DFT results

r²SCAN gives ZrTi2Co in Cmcm a bulk modulus of 126 GPa. r2SCAN+rVV10 gives La6Ge2PTe3 in C2/m a colour CIELAB (L*) of 62, a colour CIELAB (a*) of -3, a colour CIELAB (b*) of -5 and a colour CIELAB (C*) of 5. r²SCAN gives Am2Pd2Zn in Immm a colour CIELAB (L*) of 77, a colour CIELAB (a*) of 2, a colour CIELAB (b*) of 2 and a colour CIELAB (C*) of 3. r²SCAN gives La2Rh4Ga3Al in P-4m2 a resistivity times mean free path along worst axis of 28.5 ×10⁻¹⁶ Ω m². r²SCAN predicts that PtCu2AuZn4 in Pmm2 has an elastic constant (C11) of 228 GPa, an elastic constant (C12) of 105 GPa, an elastic constant (C13) of 104 GPa, an elastic constant (C22) of 192 GPa, an elastic constant (C23) of 136 GPa and an elastic constant (C33) of 204 GPa. r²SCAN gives Zr6Rh5Ir in Immm an interband ε2 (3 eV) of 11 and an interband ε2 (5 eV) of 12. r²SCAN gives SrNiSi in P21/c an absorption of a small sphere in water (400 to 700 nm) of 24 μm²/μm³ and an absorption of a small sphere in water (700 to 1350 nm) of 6.9 μm²/μm³. r²SCAN gives Ba2Sr6RhAu in Fm-3m a states at the Fermi level of 0.57 per eV per atom. r²SCAN gives Ti4GaSiC2 in P-6m2 a resistivity times mean free path along worst axis of 25.7 ×10⁻¹⁶ Ω m². r²SCAN predicts that Ni2AuSe4 in P-1 has an elastic constant (C24) of 12.5 GPa, an elastic constant (C25) of -3.7 GPa, an elastic constant (C26) of 12.8 GPa, an elastic constant (C34) of 18.0 GPa, an elastic constant (C35) of -12.0 GPa and an elastic constant (C36) of -2.1 GPa. r2SCAN+rVV10 gives Rb6Au2Br3Cl in C2/m a theoretical band gap of 3.50 eV. r²SCAN predicts that Ba4Sr8Ca in R-3m has a mean Bader charge (Ba) of 0.36 e, a mean Bader charge (Sr) of -0.01 e and a mean Bader charge (Ca) of -1.33 e. r²SCAN gives Sc2IrZn in Fm-3m a volume of 17.3 Å³/atom. r²SCAN gives SrMn5P3 in Cmcm a formation energy of -0.67 eV/atom. HSE06 predicts that Nb3AsSe3 in P63/m has a theoretical band gap of 0.00 eV. r²SCAN predicts that Nb3Ni2 in I4/mmm has a mean interband ε2 from 800 to 2500 nm of 47. r2SCAN+rVV10 gives Ba3AlAs3 in Pnma an electron mass (along b) of 0.19 m_e, an electron mass (along a) of 0.75 m_e and an electron mass (along c) of 0.94 m_e. r²SCAN gives La2Pd9Ga in Cmmm a quadrupole coupling size (Ga) of 37.1 MHz and a highest NQR line (Ga) of 19.8 MHz. HSE06 predicts that Rb2MnU3O11 in R-3c has a theoretical least direct gap of 3.09 eV and a theoretical band gap with spin-orbit coupling of 2.70 eV. r²SCAN gives CaAuAl in P21/m a mean Bader basin volume (Ca) of 13.8 Å³, a mean Bader basin volume (Au) of 36.7 Å³ and a mean Bader basin volume (Al) of 13.5 Å³. r²SCAN gives Fe2AsP in Pmc21 a bulk modulus of 120 GPa. HSE06 gives RbKS in Pnma a theoretical band gap of 3.41 eV. r²SCAN predicts that Fe5Ni2Pt in I4/mmm has a mean Bader basin volume (Fe) of 10.9 Å³, a mean Bader basin volume (Ni) of 11.9 Å³ and a mean Bader basin volume (Pt) of 19.1 Å³. r2SCAN + SOC gives BaSrBe2Cl8 in R-3 a valence spin splitting of 0.00 meV, a valence spin splitting coefficient α of 0.00 eV Å, a conduction spin splitting of 0.00 meV and a conduction spin splitting coefficient α of 0.00 eV Å. r²SCAN predicts that LaErS3 in Pnma has a mean Bader charge (La) of 1.94 e, a mean Bader charge (Er) of 1.97 e and a mean Bader charge (S) of -1.30 e. r²SCAN predicts that Ba3Pd3In8 in Immm has a width of hyperbolic range of 0.00 eV and a mean interband ε2 from 800 to 2500 nm of 33. r²SCAN gives GdAuGe in P63mc a net magnetic moment of 0.00 μB/atom. r2SCAN+U predicts that FeAlW2O8 in P-1 has a nearest neighbours (W–O) of 1.83 Å, a nearest neighbours (Al–O) of 1.88 Å and a nearest neighbours (Fe–O) of 1.94 Å. r²SCAN predicts that Y3RhAg2 in Cmmm has an absorption of a small sphere in water (400 to 700 nm) of 29 μm²/μm³ and an absorption of a small sphere in water (700 to 1350 nm) of 8.1 μm²/μm³. r²SCAN gives Co3Pt5 in P4/mmm a states at the Fermi level of 0.68 per eV per atom. r2SCAN+rVV10 gives Bi4Se3S3 in Pmc21 an electrons per atom (filled shells, Bi 6s) of 1.9, a band centre from the valence band top (filled shells, Bi 6s) of -10.05 eV, an electrons per atom (filled shells, Bi 6p) of 2.3, an electrons per atom (filled shells, Se 4p) of 4.5, a band centre from the valence band top (filled shells, Se 4p) of -1.99 eV and an electrons per atom (filled shells, S 3p) of 4.7. r2SCAN+rVV10 gives Tl2Cr2GeSe6 in C2/m a hole mass (normal to the ab plane) of 0.23 m_e, a hole mass (along a) of 0.77 m_e and a hole mass (along b) of 8.9 m_e.